Simulation summary

Task: estimate the r²SCAN result for In3Au2Ca2 (C2/m, #12).
Answer: CIELAB lightness L* 84, color coordinate a* 1, b* coordinate in CIELAB colour space 2 and CIELAB chroma C* 3

Task: estimate the r²SCAN result for Al6Ga12Mg (R-3, #148).
Answer: CIELAB lightness L* 97, color coordinate a* 0.00, b* coordinate in CIELAB colour space 0.00 and CIELAB chroma C* 0.00

Q: What does r²SCAN give for In3AgY2 (P3m1, #156)?
A: The CIELAB lightness L* is 79, the color coordinate a* is 2, the b* coordinate in CIELAB colour space is 3 and the CIELAB chroma C* is 4.

Q: What does r2SCAN+rVV10 give for AuBa2As3 (Fmmm, #69)?
A: The CIELAB lightness L* is 72, the color coordinate a* is 0.00, the b* coordinate in CIELAB colour space is 3 and the CIELAB chroma C* is 3.

Q: What does r²SCAN give for BiHf7 (I4/mmm, #139)?
A: The CIELAB lightness L* is 76, the color coordinate a* is 0.00, the b* coordinate in CIELAB colour space is 1 and the CIELAB chroma C* is 1.

Task: estimate the r2SCAN+rVV10 result for Y8NTe3S3 (R-3m, #166).
Answer: CIELAB lightness L* 71, color coordinate a* 1, b* coordinate in CIELAB colour space 13 and CIELAB chroma C* 13

Q: What does r²SCAN give for Al2ZnLa8 (Immm, #71)?
A: The CIELAB lightness L* is 86, the color coordinate a* is -1, the b* coordinate in CIELAB colour space is 1 and the CIELAB chroma C* is 2.

Task: estimate the r²SCAN result for Pd3Mg (Pmmn, #59).
Answer: CIELAB lightness L* 80, color coordinate a* -1, b* coordinate in CIELAB colour space 3 and CIELAB chroma C* 3